Computed values

* In₃GaAl₂Sb₆ (space group #25): HISS electron band mass 0.07 m_e
* AgHg₂AlSe₂S₂ (space group #8): r2SCAN electron band mass 0.12 m_e
* Ca₃BeN₂O (space group #123): PBEsol electron band mass 0.35 m_e
* Ti2GeO6 (space group P-31m): r2SCAN electron band mass 0.84 m_e
* MgCdSSe (space group #156), P = 1.5 GPa: PBEsol electron band mass 0.16 m_e
* K₃HF₂ (space group #71): EV93 electron band mass 1.22 m_e
* Li₂PtS₂ (space group #36): r2SCAN+SOC electron band mass 0.64 m_e
* Sr₂Lu₂Cu₂Se₃S₃ (space group #8): PBEsol electron band mass 0.59 m_e